Simulation summary

* thermal ALD of Ir on Ir(211) from Ir(C2H4)2(acac), then O2, then H2, doses: 10 Pa for 2 s then 100 Pa for 10 s then 100 Pa for 10 s, with 5 s purges, acac: acetylacetonate: a mean-field microkinetic model on optB88-vdW//rev-vdW-DF2 (worse than guessing on published processes) (remark: this model missed its lab check; every site acts as a step edge in the model; the model has no sink for the precursor's carbon, so any that stays limits growth; no growth of Ir, with solid C favoured; that may be false, as this functional puts deposition too far uphill) net Ir growth per cycle (100 °C) 0.00 atoms/nm²